First-principles data

zinc oxide, P interstitial defect; the study of a defect in DD-RSH-CAM (with r2SCAN's lattice and size correction); defect's donor level by DD-RSH-CAM, below the conduction-band bottom 0.14 eV; defect's acceptor level by DD-RSH-CAM, above the valence-band top 3.79 eV; defect's deepest level by DD-RSH-CAM, from the nearer band edge 1.60 eV
NbFe7Co24 in Pm-3m; r2SCAN meta-GGA; volume 11.2 Å³/atom
RuTaO4 in I41md, (310) surface; r2SCAN meta-GGA; surface energy 1.56 J/m2
Nb4VSe8 in P63/mmc; r2SCAN meta-GGA; energy of formation -1.09 eV/atom
KPd3Hg2 in P6/mmm, (30-31) surface; r2SCAN meta-GGA; work function 3.69 eV
AlNiCa2O5 in No. 46; r2SCAN meta-GGA; volume 11.5 Å³/atom
Fe5Pt4 in I4/mmm; r2SCAN meta-GGA; energy of the cheapest swap of two unlike atoms 0.26 eV
inverse Heusler CoFe2Si in No. 216; r2SCAN meta-GGA; elongation of the equilibrium shape 1; flatness of the equilibrium shape 1; share of the equilibrium shape on its main form of face 54 %; mean surface energy of the equilibrium shape 2.407 J/m²; formation energy of a 5 nm particle -0.114 eV per atom; sphericity of the equilibrium shape 0.96